Crystal	Space group	System	experiment	Method	Cohesive energy [eV per atom]
MnP-type PtGe	-	-	-	r2SCAN+rVV10	5.57
fcc Sr	-	-	cohesive energy = 1.72 eV per atom (0 K)	DFT-r2SCAN	1.78
hexagonal close-packed Lu	-	-	cohesive energy = 428 kJ/mol, or 4.44 eV per atom (atomization enthalpy at 0 K)	DFT-r2SCAN	4.33
antifluorite Mg₂Ge	No. 225	on the r2SCAN structure	-	RPA	2.58
ZnLi₂Ge	No. 216	-	-	DFT-r2SCAN	2.48
Heusler SnMnPd₂	-	-	-	DFT-r2SCAN	4.19
rock-salt PbSe	No. 225	on the r2SCAN+rVV10 structure	cohesive energy = 523 kJ/mol (heats of formation)	RPA	3.32
TaCaO₂N	No. 26	-	-	DFT-r2SCAN	6.75
yuanjiangite (SnAu)	-	-	-	DFT-r2SCAN	3.44
CdCs₂Ge₃S₈	No. 19	-	-	DFT-r2SCAN	3.53
rhombohedral B₄C	-	on the r2SCAN structure	cohesive energy = 6.26 eV per atom	AFQMC	6.34
In₂Ba₂Se₅	No. 61	-	-	r2SCAN+rVV10	4.10
InCsCl₃	No. 87	-	-	r2SCAN+rVV10	3.27
stannite-type SnCdCu₂Se₄	-	-	-	r2SCAN+rVV10	3.42
trigonal Se	-	-	cohesive energy = 227.2 kJ/mol (sublimation enthalpy at 298 K)	r2SCAN+rVV10	2.70
Pb₂V₂O₁₁Se₂	No. 2	-	-	DFT-r2SCAN	4.70